First-principles data

According to r2SCAN, LaTiOsO$_6$ in F$\bar{4}$3m has a net moment of 0.00 μB/atom.
At the r2SCAN+rVV10 level, Tl$_3$AsS$_3$ in R3c shows a net moment of 0.00 μB/atom.
At the r2SCAN+U level, Cs$_2$MgMnF$_6$ in R3m shows a net moment of 0.00 μB/atom.
At the r2SCAN level, Mg4Pd3Bi in R-3m shows a net moment of 0.00 μB/atom.